Computed values

formula & space group & system & functional & result \\
\hline
Sc$_{5}$Ir$_{3}$ & P6$_{3}$/mcm & neutral interstitial O ($\mathrm{O_{i}}$), 32-atom simulation cell & PBEsol & electronic density of states near the Fermi level (within about 0.4 eV) 0.750 states/eV per atom \\
SrIrIn$_{6}$ & Pmma & neutral missing Ir atom ($\mathrm{v_{Ir}}$), 32-atom simulation cell & r2SCAN & electronic density of states near the Fermi level (within about 0.4 eV) 0.353 states/eV per atom \\
Sc$_{6}$O$_{5}$ & C2/m & neutral missing O atom ($\mathrm{v_{O}}$) (site 3 of 3), 33-atom simulation cell & PBEsol & electronic density of states near the Fermi level (within about 0.4 eV) 0.470 states/eV per atom \\
TaSn$_{2}$S$_{3}$Se$_{3}$ & P3m1 & - & HSE06+D3(BJ) & electronic density of states near the Fermi level (within about 0.4 eV) 0.179 states/eV per atom; VRH shear modulus G 30.30 GPa; VRH Young's modulus 74.87 GPa; elastic stiffness coefficient c$_{11}$ 146.5 GPa; elastic stiffness coefficient c$_{12}$ 40.48 GPa; elastic stiffness coefficient c$_{13}$ 15.94 GPa \\